Calculated properties

Crystal & Space group & Case & Functional & Remark & Average electron effective mass [m_0] & measured \\
\hline
Zn$_{4}$MgSSe$_{4}$ & R3m & -0.75% biaxial strain in the (10-10) plane & PBEsol & - & 0.12 & - \\
BaAl2O4 & P6322 & +2.4% biaxial strain in the (0001) plane & mBJ & - & 0.51 & - \\
Sn$_{3}$Ba$_{8}$GeP$_{8}$ & P1 & - & r2SCAN & - & 0.53 & - \\
AuCu$_{3}$S$_{2}$ & R32 & +4.5% uniaxial strain along [0001] & PBEsol & - & 0.60 & - \\
NbAu$_{3}$S$_{3}$Se & R3m & on the lattice of Ag3NbS3Se & mTASK & - & 0.27 & - \\
stannic sulfide & R-3m & at 1 GPa & rev-vdW-DF2 & - & 0.39 & - \\
InGeS$_{3}$ & C2/m & - & rev-vdW-DF2 & - & 0.30 & - \\
brookite titanium(IV) oxide & Pbca & +6.75% shear strain between [010] and [001] & PBEsol & - & 1.70 & unstrained TiO2 (anatase, I41/amd): electron mass 1 m_e (approximate) \\
CoPbCsH$_{6}$ & Cm & - & optB86b-vdW & doubtful & 0.96 & - \\
SnCa$_{3}$F$_{2}$ & Cmcm & at 2 GPa & SG4 & doubtful & 0.45 & - \\
In$_{2}$Si$_{2}$S$_{5}$O & Cm & - & PBEsol & - & 0.51 & - \\
lithium aluminum diselenide & Aem2 & - & LDA & - & 0.30 & - \\
Cs$_{2}$TeCl$_{4}$Br$_{2}$ & I4/mmm & - & vdW-DF3-opt1 & - & 0.47 & - \\
CuLa$_{3}$GeS$_{7}$ & P6$_{3}$ & - & PBEsol & doubtful & 0.80 & - \\
Ta$_{3}$NaK$_{2}$O$_{9}$ & P-3m1 & - & PBEsol & - & 0.39 & - \\
SrNa$_{2}$Se$_{2}$ & P-3m1 & - & r2SCAN & - & 0.25 & - \\
sodium orthophosphate & I-42m & on the lattice of Ag3PO4 & AM05 & - & 0.50 & - \\
Sr$_{2}$TeSe$_{2}$ & I4/mmm & at 2 GPa & HSE06 & - & 0.31 & - \\
NbTaI$_{6}$Br$_{2}$ & C2 & - & HSE06+D3 & - & 1.64 & - \\
Cd$_{2}$BaRb$_{2}$S$_{4}$ & C2/m & - & PBEsol+D3(BJ) & - & 0.28 & - \\
CsIBr$_{6}$ & C2/m & - & r2SCAN & doubtful & 0.37 & - \\
θ-aluminum(III) oxide & - & - & mBJ & - & 0.43 & - \\
Mo$_{3}$S$_{3}$SeTe$_{2}$ & Cm & - & rev-vdW-DF2 & - & 0.74 & - \\
Cd2InBiO6 & R3 & - & rMGGAC & - & 0.18 & - \\